Simulation summary

The (001) surface of MgCu4P2 (P42/mnm) (3.7 Å film) was studied in DFT-HSE06 (remark: doubtful), where its conduction band minimum below the vacuum level equals 4.13 eV.
Within HLE17, a (010)-oriented surface of Rb₂CaBr₄ (C2/m, No. 12) (10.8 Å slab) is found to have a conduction band minimum below the vacuum level of 2.72 eV.
Br on the O site (BrO) (site 1 of 3) in a sheet of AsO₂ (sublattice concentration 1/16) was studied in LAK (remark: doubtful), where its conduction band minimum below the vacuum level equals 5.51 eV.
A (001)-oriented surface of CsAu₂F₇ (C2/c, No. 15) (9.4 Å slab) was studied in DFT-r2SCAN, where its conduction band minimum below the vacuum level equals 5.71 eV.
Within DFT-PBEsol, a (010) film of AgOF (about 10 Å thick (on the ordered crystal's own axes)) (remark: doubtful: the cell's symmetry or starting geometry may have kept it from a lower structure) is found to have a conduction band minimum below the vacuum level of 5.42 eV.
The (001) surface of RuSeTe (P213) (6.2 Å film) was studied in DFT-PBEsol, where its conduction band minimum below the vacuum level equals 4.44 eV.
Within DFT-HSE06, a (001)-oriented surface of CdO (Fm3̄m, No. 225) (21.2 Å slab) (remark: doubtful: this k-mesh is coarse for a metal) is found to have a conduction band minimum below the vacuum level of 4.62 eV.
Within HISS, the (100) surface of TiVO4 (I41md) (9.7 Å film) (remark: doubtful) is found to have a conduction band minimum below the vacuum level of 5.01 eV.
Within HISS, a neutral Te vacancy (3-fold site) in a sheet of Sb2Te5 (35-atom cell) (remark: doubtful) is found to have a conduction band minimum below the vacuum level of 4.31 eV.
Within HISS+SOC, a (010)-oriented surface of Sr₂ZnPBi (P2₁/m, No. 11) (8.9 Å slab) is found to have a conduction band minimum below the vacuum level of 2.99 eV.
A (110)-oriented surface of Ag₂PdO₂ (C2/m, No. 12) (5.6 Å slab) was studied in r2SCAN+rVV10, where its conduction band minimum below the vacuum level equals 5.20 eV.
A two-dimensional structure of Hf₂Zr₂S₇Se (Cm, No. 8) (2L) was studied in HSE12 (remark: doubtful: the k-mesh, or the interpolation on it, may be too coarse), where its conduction band minimum below the vacuum level equals 4.95 eV.
Within DFT-HSE06, the (110) surface of Ca4ZnO5 (I4) (10.4 Å film) is found to have a conduction band minimum below the vacuum level of 0.98 eV.
Within DFT-HSE06, the (11-20) surface of Pb4CdSTe4 (R-3m) (8.8 Å film) is found to have a conduction band minimum below the vacuum level of 3.54 eV.
Within HISS, the (010) surface of GdSeO3Cl (Pnma) (10.5 Å film) is found to have a conduction band minimum below the vacuum level of 2.35 eV.
A two-dimensional structure of WSTe was studied in r2SCAN-L, where its conduction band minimum below the vacuum level equals 3.68 eV.
A (100)-oriented surface of K₂NaScF₆ (I4/m, No. 87) (11.9 Å slab) was studied in optPBE-vdW, where its conduction band minimum below the vacuum level equals 2.28 eV.
A two-dimensional structure of In₂Al₂S₃Se was studied in TPSS, where its conduction band minimum below the vacuum level equals 3.96 eV.
Within DFT-r2SCAN, a (001)-oriented surface of Cs₃H₂F (Immm, No. 71) (13.0 Å slab) is found to have a conduction band minimum below the vacuum level of 0.36 eV.
A (010)-oriented surface of Sc₂BiSbO₈ (Cmmm, No. 65) (6.9 Å slab) was studied in HISS, where its conduction band minimum below the vacuum level equals 5.87 eV.
Within DFT-HSE06, a (112̄0)-oriented surface of Rb₃OI (P6₃/mmc, No. 194) (7.7 Å slab) is found to have a conduction band minimum below the vacuum level of 0.99 eV.
The (100) surface of YCuO3 (Pnma) (6.2 Å film) was studied in DFT-HSE06, where its conduction band minimum below the vacuum level equals 5.10 eV.
A (110)-oriented surface of SrSbS₂I (P2₁/m, No. 11) (16.8 Å slab) was studied in HISS, where its conduction band minimum below the vacuum level equals 3.73 eV.
Within DFT-r2SCAN, a (101̄0)-oriented surface of Na₃Ba₃AsSb₂ (P6̄2m, No. 189) (21.6 Å slab) is found to have a conduction band minimum below the vacuum level of 2.00 eV.
Within DFT (LDA), a two-dimensional structure of CaMnCl₆ (C2, No. 5) (1L) is found to have a conduction band minimum below the vacuum level of 6.33 eV.
A (101̄0)-oriented surface of LiTl₂TiCl₆ (R3̄, No. 148) (4.0 Å slab) was studied in DFT (LDA) (remark: doubtful: the smearing may have much effect on the result), where its conduction band minimum below the vacuum level equals 3.87 eV.
Within r2SCAN+D3(BJ), the (010) surface of Sr2SnO2S2 (C2/m) (5.7 Å film) is found to have a conduction band minimum below the vacuum level of 2.06 eV.
A (001)-oriented surface of BeP₂ (P2₁/c, No. 14) (10.3 Å slab) was studied in rSCAN, where its conduction band minimum below the vacuum level equals 4.98 eV.
A (100)-oriented surface of InAl₄Sb₅ (I4̄, No. 82) (14.8 Å slab) was studied in HISS+SOC, where its conduction band minimum below the vacuum level equals 4.31 eV.
A (100)-oriented surface of Zn₂VO₄ (C2/m, No. 12) (10.2 Å slab) was studied in DFT-PBEsol, where its conduction band minimum below the vacuum level equals 4.37 eV.
A (100)-oriented surface of CsAlTe₂ (I4/mcm, No. 140) (9.0 Å slab) was studied in LAK, where its conduction band minimum below the vacuum level equals 2.61 eV.
Within optB86b-vdW, a (101̄0)-oriented surface of Pb₃Sn₃S₂Se₄ (P3̄m1, No. 164) (10.9 Å slab) is found to have a conduction band minimum below the vacuum level of 4.27 eV.